DFT results

crystal  system  functional  remark  quadrupole coupling C_Q of ¹⁷O [MHz]
underdense amorphous InGaZnO4 of density 5.24 g/cm³  O atom (bonded to 1 In, 1 Ga and 2 Zn; 3.82 Å from the defect) at an O vacancy holding two H (charge +2; as one H on metal and a hydroxyl; the missing O was bonded to 1 In, 1 Ga and 1 Zn; nearest metals Ga at 1.6 Å, Zn at 2.0 Å, Zn at 3.0 Å, In at 3.0 Å and In at 3.6 Å)  LAK on r2SCAN geometries  such values missed their lab check; a learned potential made the glass  2.21